DFT (r2SCAN) predicts that BaCaSbH (space group #186) has a G_Hill of 14.47 GPa, a modulus of elasticity (Hill average) of 37.01 GPa, a second-order elastic constant C11 of 49.76 GPa, a second-order elastic constant C12 of 21.26 GPa and a second-order elastic constant C13 of 20.80 GPa.
MACE-MPA-0+D3(BJ) (machine-learned potential) gives MgAl2SnO6 (space group #164) (remark: without LO-TO splitting) a highest Γ-point phonon frequency of 894 cm-1.